First-principles data

PBEsol run on Al2LaGe2 (P-3m1), (0001)-plane biaxial strain: +1.5% finished: strain normal to the (0001) plane = -1.298 %
PBEsol run on ZnS (P63mc), (0001)-plane biaxial strain: +1% finished: strain normal to the (0001) plane = -0.707 %
PBEsol run on Na6PBi (R-3m), (0001)-plane biaxial strain: +2.4% finished: strain normal to the (0001) plane = -0.296 %
PBE run on Al2InYO6 (R32), (0001)-plane biaxial strain: -1% finished: strain normal to the (0001) plane = 0.541 %